DFT results

We ran LDA on a two-dimensional (2D) nanosheet of MgPSe₃ and found that its IP is 6.06 eV.